Cs2O8P2V in Pnma, #62 was studied in r2SCAN+U (remark: without LO-TO splitting), where its ω_max(Γ) equals 1254 cm^-1.
tetragonal tantalum oxyphosphate was studied in DFT (r2SCAN) (remark: without LO-TO splitting), where its ω_max(Γ) equals 1182 cm^-1.
Within r2SCAN+U, BiO6SbV in C2/c, #15 (remark: without LO-TO splitting) is found to have an ω_max(Γ) of 702 cm^-1.
Within DFT (r2SCAN), GeLiO5Sb in C2/c, #15 (remark: has imaginary modes; without LO-TO splitting) is found to have an ω_max(Γ) of 871 cm^-1.